DFT results

CoAl (Pm-3m), C trapped at a vacancy of Al by r2SCAN meta-GGA (remark: not checked against measurements; run without spin, though r2SCAN would give the crystal moments) → log10 of the vacancy concentration per host atom required to trap 50% of the C at 100 °C -32.2, log10 of the vacancy concentration per host atom required to trap 50% of the C at 400 °C -18.2, log10 of the vacancy concentration per host atom required to trap 50% of the C at 800 °C -11.7